Computed values

r²SCAN+rVV10 run on a 6-atom Nb cluster on monolayer 1T-HfS2, lowest heaped or upright form finished: shortest intracluster Nb–Nb distance = 2.31 Å, shortest bond length to surface S = 2.36 Å, Σq_Bader over the cluster atoms = 3.08 e, sum of the Hirshfeld spin moments of the cluster atoms = 0.0 Bohr magnetons, adhesion energy relative to the free cluster frozen in its supported geometry (positive = bound) = 10.02 eV
r²SCAN+rVV10 run on cluster of 5 Nb atoms on a single layer of 1T-PtSe2, energetically best arrangement flat on the substrate (remark: the flat form isn't level) finished: shortest intracluster Nb–Nb distance = 2.35 Å, shortest bond length to surface Se = 2.43 Å, Σq_Bader over the cluster atoms = 2.73 e, sum of the Hirshfeld spin moments of the cluster atoms = 0.7 Bohr magnetons, adhesion energy relative to the free cluster frozen in its supported geometry (positive = bound) = 8.57 eV
r²SCAN+rVV10 run on a 6-atom Nb cluster on bare CoSi2(111), ending in a Si-Co-Si trilayer, lowest flat-lying form (remark: the flat form isn't level) finished: shortest intracluster Nb–Nb distance = 2.59 Å, shortest bond length to surface Si = 2.50 Å, Σq_Bader over the cluster atoms = 3.49 e, sum of the Hirshfeld spin moments of the cluster atoms = 2.7 Bohr magnetons, adhesion energy relative to the free cluster frozen in its supported geometry (positive = bound) = 26.79 eV
r²SCAN+rVV10 run on a 3-atom Nb cluster on Ru(0001), with a full layer of H in fcc hollows, lowest flat-lying form finished: shortest intracluster Nb–Nb distance = 2.61 Å, shortest bond length to surface H = 1.96 Å, Σq_Bader over the cluster atoms = 2.00 e, sum of the Hirshfeld spin moments of the cluster atoms = 0.0 Bohr magnetons, adhesion energy relative to the free cluster frozen in its supported geometry (positive = bound) = 9.34 eV